* bare W(110), reaction Hf(NMe2)4 → C8H23HfN4* + H* (by C-H scission; Hf(NMe2)4 = tetrakis(dimethylamido)hafnium) at a full inhibitor layer of methanesulfonic acid (bound by MeSO3H → CH3SO3* + ½ H2; 6.1 per nm²), 1.48 nm² cell: r2SCAN+rVV10 (remark: an inhibitor lifts off the surface, over an unknown barrier; an unconfirmed saddle; includes a rearrangement of the surface; the inhibitors move aside, over an unknown barrier) TS bond length of the reacting C–H pair 1.61 Å, TS bond length of the reacting H–W pair 2.00 Å, TS bond length of the reacting C–W pair 3.59 Å